formula	symmetry	system	method	cohesive energy [eV per atom]	experiment
Nowotny–Juza lithium zinc phosphide	-	-	r2SCAN+rVV10	2.93	-
monoclinic WO2	P21/c	on the r2SCAN structure	RPA	6.44	cohesive energy = 6.71 eV per atom (heats of formation)
B2 LuPd	-	-	r2SCAN+rVV10	5.46	-
LiCuVO4	Imma	-	r²SCAN	5.10	-